Calculated properties

An In atom (with a share of the trapped electrons; neighbours O at 2.09, 2.10, 2.22 and 2.26 Å; nearest metal Ga at 2.68 Å; 2.65 Å from the defect) at interstitial H (charge -1; as a hydroxyl; nearest metals Ga at 2.4 Å, Zn at 2.4 Å, In at 2.7 Å, Ga at 3.0 Å and Ga at 3.0 Å) in amorphous InGaZnO_x (In/Ga/Zn molar ratio 1/3/2) was studied in LAK ΔSCF on r2SCAN geometries (remark: not checked against measurements; a learned potential made the glass; metals trap two of the electrons, and in HSE06 such forms are almost never as stable as charge +1; without the cell's charged background, about 0.2 eV higher per unit of positive charge), where its In 3d chemical shift in binding energy, referenced to the average of all In sites in the defect-free film equals -0.58 eV.